Within r2SCAN, the Rh3Te2(130) surface in Cmcm, no. 63 is found to have a work function of 4.67 eV. the Sc4ZrO(001) surface in C2/c, no. 15 was studied in r2SCAN, where its work function equals 3.12 eV.